Simulation summary

| Compound | System | Functional | Remark | Result |
|---|---|---|---|---|
| amorphous HfO2 surface with an OH density of 6.7 nm⁻² | reaction O-H* + InMe3 → O-InMe2* + CH4 (InMe3 = trimethylindium), 1.19 nm² supercell, gas pressure 10 Pa | transition-state theory on rev-vdW-DF2//r2SCAN+rVV10 | this method missed its lab check on sticking probabilities; one patch of a glass that a learned potential made | Arrhenius activation energy of the reaction from the adsorbed state (250 °C) 0.29 eV; log10 of the rate constant of the reaction from the adsorbed state in s⁻¹ (250 °C) 9.7; log10 of the reverse rate constant in s⁻¹ (250 °C) 0.5; log10 of the reaction probability per collision (250 °C) -0.5 |
| reaction Ru(chd)* → Ru(cyclo[CH2CHCHCHCHCH])* + H* on Ru/Si-terminated CsCl-type RuSi(110) | chd: 1,3-cyclohexadiene | harmonic transition-state theory on rev-vdW-DF2 | this method missed its lab check on barriers; the barrier may be too low, as DFT didn't follow the whole path | log10 of the forward rate constant in s⁻¹ (200 °C) 9.7; log10 of the forward rate constant in s⁻¹ (300 °C) 10.3; log10 of the forward rate constant in s⁻¹ (400 °C) 10.8; log10 of the backward rate constant in s⁻¹ (300 °C, per site at unit coverages) 9.6 |
| Y–Bi pair (neutral atoms, isolated) | lowest of the calculated electronic states | scalar-relativistic r2SCAN | - | highest occupied orbital energy (1.4 Å apart) -3.79 eV; highest occupied orbital energy (1.5 Å apart) -3.80 eV; highest occupied orbital energy (1.6 Å apart) -3.41 eV; highest occupied orbital energy (1.8 Å apart) -3.91 eV; highest occupied orbital energy (2 Å apart) -4.06 eV; highest occupied orbital energy (2.2 Å apart) -4.15 eV |
| amorphous In-Ga-Zn oxide (In:Ga:Zn = 5:1:6) | O atom (bonded to 1 Ga and 3 Zn at 1.86 to 2.27 Å), defect-free, quenched sample 1 | HSE06 on r2SCAN geometries | such values missed their lab check; a learned potential made the glass | quadrupole coupling C_Q of ¹⁷O 2.86 MHz |
| FE Hf0.5Zr0.5O2(111) (Pca2_1) between N-terminated VN(111) plates with no voltage across them | 6-cation-layer ordered-alloy film, NaCl-type VN coherently strained to it, single domain, atomically abrupt interfaces, cubic fluorite as the polarization reference | PBEsol on r2SCAN+rVV10 geometries | the same calculation in r2SCAN+rVV10 missed its lab check; the electrode is strained by up to 6.9%; an electrode reconstructed; includes any change in the interface's bonding | change in the electron barrier on polarization switching (pointing away from the electrode minus toward it) 0.11 eV |
| c-[C(CH3)(O)CHCHCHCH]* → CH3C(O)CHCHCHCH* on Ru(0001) | - | harmonic transition-state theory on optB88-vdW//rev-vdW-DF2 | the same calculation in rev-vdW-DF2 missed its lab check on barriers | log10 of the forward rate constant in s⁻¹ (200 °C) 6.2; log10 of the forward rate constant in s⁻¹ (300 °C) 7.4; log10 of the forward rate constant in s⁻¹ (400 °C) 8.3; log10 of the backward rate constant in s⁻¹ (300 °C) 2.0 |
| HCOOH* → HCOO* + H* on Mo(110) already carrying 5.3 × 10¹⁴ Cl adatoms/cm² | A = 1.12 nm² | harmonic transition-state theory on rev-vdW-DF2 | this method missed its lab check on clean surfaces' barriers; the barrier may be too high, as the path starts above the reactants' lowest state; the layer rearranges into a higher form than its reference, and a lower one may exist; any barrier to entering the layer is left out | log10 of the reaction probability per collision from the gas (300 °C, if the layer doesn't block it) 0.0 |
| gaseous WCp(CO)2(NO) | name: dicarbonyl(cyclopentadienyl)(nitrosyl)tungsten | ωB97M-V//ωB97X-D3(BJ) | - | change in the cation's energy on relaxing from the neutral's geometry -0.24 eV; change in the anion's energy on relaxing from the neutral's geometry -0.50 eV |
| layered hexagonal Al0.67Sc0.33N doped with 16.7 cat% Ga, held flat | wz (0001) in-plane lattice, ε∥ = -1%, 1 SQS, Al24Sc16Ga8N48 | DFT-PBEsol | not checked against measurements | energy relative to the wurtzite film 296.9 meV per formula unit |
| Zr adatom on a free-standing 1H-WS2 monolayer containing a single top-layer S vacancy | - | HSE06+rVV10 on r2SCAN+rVV10 geometries | not checked against measurements | barrier to pass through the sheet from where it lands (from above) 6.92 eV; barrier to pass through the sheet from where it lands (from below) 3.33 eV |
| gas-phase reaction Ti(C5Me5)(OtBu)3 → Ti(C5Me5)(OH)(OtBu)2 + Me2C=CH2 | - | ωB97M-V//PBE0-D3(BJ) | not checked against measurements | reaction enthalpy at 298 K 68.2 kJ/mol; Gibbs energy of reaction at 298 K and 1 bar 9 kJ/mol; Gibbs energy of reaction at 500 K and 1 bar -33 kJ/mol; Gibbs energy of reaction at 700 K and 1 bar -75 kJ/mol |
| H-terminated Si(001)-(2×1) stepped surface whose SB step edges are not rebonded | reaction SiHCl(g) + H* → SiH2Cl* (insertion in a surface bond) at a surface Si atom at a step's edge, surface supercell of 4.73 nm² | ωB97M-V//r2SCAN+rVV10 | not checked against measurements | activation barrier (from the adsorbed state) 0.28 eV; transition-state energy (relative to the separated reactants) -0.35 eV; reverse barrier 1.81 eV |